DFT results

RhPt₈ (I4/mmm), Ag at the Pt position (next to 11 Pt and 1 Rh), on 1 of 24 sublattice sites by r2SCAN -> cell parameter a 8.334 Å, cell length c 3.930 Å, average distance from the impurity site to the 12 nearest atoms 2.782 Å, volumetric strain based on volume per atom 0.297 %
Ca2Zn2Bi3 (P-1), In substituting for Bi (next to 1 Bi, 6 Ca and 1 Zn), 1 in 12 by r2SCAN -> cell parameter a 4.527 Å, unit-cell parameter b 8.783 Å, cell length c 10.56 Å, average distance from the impurity site to the 8 nearest atoms 3.250 Å, volumetric strain based on volume per atom -0.147 %
CsPb₂Cl₅ (Immm) by r2SCAN -> cell parameter a 4.366 Å, unit-cell parameter b 7.432 Å, cell length c 15.44 Å, density 4.802 g/cm^3, mean distance to the closest neighbouring atom 2.980 Å, closest atom–atom distance 2.788 Å
WSTe (P1), Sb at the Te position (site 1 of 4), on 1 of 8 sublattice sites by r²SCAN+rVV10 -> cell parameter a 3.352 Å, unit-cell parameter b 5.788 Å, cell length c 13.88 Å, average distance from the impurity site to the 3 nearest atoms 2.764 Å, volumetric strain based on volume per atom -0.792 %
Cs₂RhF₄Cl₂ (I4/mmm) by HSE06 -> cell parameter a 7.079 Å, cell length c 8.992 Å, density 3.800 g/cm^3, mean distance to the closest neighbouring atom 2.331 Å, closest atom–atom distance 1.898 Å
Mg3ZrPd4 (P4/mmm) by r2SCAN -> cell parameter a 3.132 Å, cell length c 13.37 Å
WMn₂Si (Fm-3m) by r2SCAN -> cell parameter a 5.749 Å
ZrVSe₄ (P2/m), As at the Se position (next to 1 V and 2 Zr), doped with 12.5% arsenic by r²SCAN+D3(BJ) -> cell parameter a 6.009 Å, unit-cell parameter b 3.610 Å, cell length c 6.223 Å, average distance from the impurity site to the 3 nearest atoms 2.616 Å, volumetric strain based on volume per atom -1.078 %
Ti₃Co₄Zn (R-3m), Nb at the Ti position (14-fold site), on 1 of 12 sublattice sites by r2SCAN -> cell parameter a 4.163 Å, cell length c 20.46 Å, average distance from the impurity site to the 14 nearest atoms 2.738 Å, volumetric strain based on volume per atom 0.868 %
Hf2TlC (P63/mmc) by r2SCAN -> cell parameter a 3.329 Å, cell length c 14.74 Å [measured: a = 3.32, c = 14.63 Å (Cr2AlC type (H-phase))]
La₂NiAl₄Ge₂ (I4/mmm), Y at the La position, on 1 of 8 sublattice sites by r2SCAN -> cell parameter a 4.247 Å, cell length c 19.90 Å, average distance from the impurity site to the 9 nearest atoms 3.079 Å, volumetric strain based on volume per atom -1.168 %
Fe5Pt3 (Cmmm), Pd substituting for Pt (next to 8 Fe and 4 Pt), 1 in 12 by r2SCAN -> cell parameter a 7.374 Å, unit-cell parameter b 7.630 Å, cell length c 3.851 Å, average distance from the impurity site to the 12 nearest atoms 2.681 Å, volumetric strain based on volume per atom -0.184 %